[SevenNet-l3i5+D3(BJ) (machine-learned potential)] Ti₃InN (Pm3̄m), uniaxial ε_[001] = -2.4%, ε⊥ = 0: strain energy = 7.211 meV atom⁻¹, uniaxial stress (+ tensile, − compressive) = -6.771 GPa
[r2SCAN] Ba₂Bi₂O₅ (Ima2), (001)-plane biaxial strain: -4.5%: strain energy = 37.44 meV atom⁻¹, mean in-plane stress σ∥ (positive = tensile) = -6.978 GPa
[PET-OMat-S (machine-learned potential)] Cr₄Cu₂CN (Pmm2), uniaxially strained by -0.75% along [001]: strain energy = 0.426 meV atom⁻¹, uniaxial stress (+ tensile, − compressive) = -1.653 GPa
[PBEsol] Ag₂ClI (P3m1), uniaxially strained by +0.5% along [112̄0]: strain energy = 0.030 meV atom⁻¹, uniaxial stress (+ tensile, − compressive) = 0.078 GPa
[MACE-MPA-0 (machine-learned potential)] Ge₃Sn₃Si₂ (Cm), (001)-plane biaxial strain: +0.5%: strain energy = 0.292 meV atom⁻¹, mean in-plane stress σ∥ (positive = tensile) = 0.350 GPa
[PET-OMat-S (machine-learned potential)] Cs₂MoI₃Br₃ (P3̄m1), (0001)-plane biaxial strain: -1%: strain energy = 0.612 meV atom⁻¹, mean in-plane stress σ∥ (positive = tensile) = -0.239 GPa
[LDA] Pb₂SeS (P4/mmm), (001)-plane biaxial strain: -1.5%: strain energy = 6.516 meV atom⁻¹, mean in-plane stress σ∥ (positive = tensile) = -2.739 GPa
[SevenNet-l3i5 (machine-learned potential)] ScTi2Cr3 (P4/mmm), +3.6% biaxial strain in the (001) plane, other dimensions held: strain energy = 34.86 meV atom⁻¹, mean in-plane stress σ∥ (positive = tensile) = 9.314 GPa
[EAM (force field)] Co₂Al₅ (P6₃/mmc), (112̄0)-plane biaxial strain: +1.6% (remark: doubtful: the cells may differ in a second way, such as a distortion that only some of them made, so their differences needn't come from the stated change): strain energy = -7.986 meV atom⁻¹, mean in-plane stress σ∥ (positive = tensile) = -2.093 GPa
[r²SCAN+D3(BJ)] cyclododecasulfur (sulphur), (010)-plane biaxial strain: +1.6%: strain energy = 0.510 meV atom⁻¹, mean in-plane stress σ∥ (positive = tensile) = 0.333 GPa
[PET-OMat-S (machine-learned potential)] Zn₆SSe₂Te₃ (Pm), (001)-plane biaxial strain: +1.5%: strain energy = 3.742 meV atom⁻¹, mean in-plane stress σ∥ (positive = tensile) = 1.499 GPa
[r2SCAN] TiRuSi (Pnma), -2% uniaxial strain along [010]: strain energy = 2.633 meV atom⁻¹, uniaxial stress (+ tensile, − compressive) = -2.683 GPa